Compound & Space group & Case & Theory & Result \\
\hline
Al$_{2}$Si$_{2}$O$_{7}$ & C2/c & - & derived from the study of a defect (r2SCAN, against HSE06's band edges), and from the study of self-trapping (r2SCAN, with the carrier's self-interaction removed) & energy change on substituting a proton for a hole -1.28 eV \\
Cd$_{2}$Ru$_{3}$O$_{8}$ & C2/m & - & r2SCAN meta-GGA & largest local moment 1.20 μ_B; magnetization 0.00 T \\
Zr$_{10}$Sn$_{7}$ & P$\bar{3}$1m & - & r2SCAN meta-GGA & magnetic moment 0.0 Bohr magnetons per atom \\
Ti5NbFe4 & P4/mmm & - & r2SCAN meta-GGA & heat of formation -0.2 eV atom⁻¹ \\
Ca$_{5}$(AsO$_{4}$)$_{3}$Cl & P6$_{3}$ & - & r2SCAN+U ΔSCF, scaled to measurement & estimated energy of the first Ce³⁺ 4f–5d absorption band 3.81 eV \\
MAX-phase Hf$_{2}$SnN & - & (10$\bar{1}$2) facet & DFT (PBEsol) & vacuum work function 3.9 eV \\
AgAuO$_{2}$ & P2$_{1}$/c & - & r2SCAN meta-GGA & calculated E$_{gap}$ 0.8 eV \\
N$_{6}$S$_{5}$ & C2/c & - & r2SCAN+rVV10 & ρ$_{calc}$ 2.40 g/cm^3; energy relative to competing phases 663 meV per atom; energy of cohesion 3.38 eV atom⁻¹ \\